Computed values

Within mBEEF, a neutral vacant Ir site in hexagonal W₂Ru₃Ir₃ (P6̄m2) (24-atom cell, from the pure elements) (remark: doubtful: it includes the strain energy of another functional's geometry) is found to have a defect formation enthalpy ΔHf of 4.01 eV.
A neutral vacant Te site in tetragonal V₃Te₂ (I4/mmm) (25-atom cell, Te-rich) was studied in SOGGA (remark: doubtful: it includes the strain energy of another functional's geometry), where its defect formation enthalpy ΔHf equals 1.74 eV.
Within PET-MAD-S 1.6+D3(BJ) (machine-learned potential), a neutral vacant Se site (site 5 of 9) in triclinic Ta₂Sn₃SSe₉ (P1) (30-atom cell, from the pure elements) is found to have a defect formation enthalpy ΔHf of 1.42 eV.
Within DFT (LDA), a neutral Te-on-Au antisite in rhombohedral AuSn₃Te₄ (R3m) (32-atom cell, from the pure elements) (remark: doubtful: it includes the strain energy of another functional's geometry) is found to have a defect formation enthalpy ΔHf of -0.14 eV.